DFT (PBEsol) predicts that monoclinic OsSbSe(010) surface (space group P21/c) (film 9.5 angstroms in thickness) has a mean distance to the nearest neighbour of 2.469 Å, a distance between the film's outermost nuclei of 8.155 Å and a shortest distance between two atoms of 2.339 Å.
DFT (PBEsol) predicts that tetragonal NiW2(001) surface (space group I4/mmm) (film 8.3 angstroms in thickness) has a mean distance to the nearest neighbour of 2.454 Å, a distance between the film's outermost nuclei of 6.433 Å and a shortest distance between two atoms of 2.450 Å.
DFT (PBE) predicts that MnP-type GeRh(100) surface (film 8.6 angstroms in thickness) has a mean distance to the nearest neighbour of 2.469 Å, a distance between the film's outermost nuclei of 7.602 Å and a shortest distance between two atoms of 2.434 Å.
DFT (PBEsol) gives the (110) surface of β-Zn2V2O7 (space group C2/m) (15.1 Å film) a mean distance to the nearest neighbour of 1.769 Å, a distance between the film's outermost nuclei of 14.36 Å and a shortest distance between two atoms of 1.697 Å.
rVV10 predicts that a sheet of Ge2SSe (space group Pmc21) (3 layers) has a mean distance to the nearest neighbour of 2.513 Å, a height between the outermost atoms of 13.64 Å and a mean spacing of the layers of 5.499 Å.
DFT (PBE) gives a film, in (110) orientation, of LaNaO2 (around 8 angstroms thick, outermost lanthanum swapped out for samarium) a mean distance to the nearest neighbour of 2.276 Å, a height between the outermost atoms of 6.546 Å and a distance from a replaced site to the nearest atom of the rest of the film of 2.172 Å.
DFT (PBEsol) predicts that the (001) surface of TiAl (space group C2/m) (4.3 Å film) has a mean distance to the nearest neighbour of 2.659 Å, a distance between the film's outermost nuclei of 2.420 Å and a shortest distance between two atoms of 2.620 Å.
DFT (PBEsol) predicts that trigonal As2Ga2InSb(11-20) surface (space group P3m1) (film 4.2 angstroms in thickness) has a mean distance to the nearest neighbour of 2.485 Å, a distance between the film's outermost nuclei of 2.853 Å and a shortest distance between two atoms of 2.415 Å.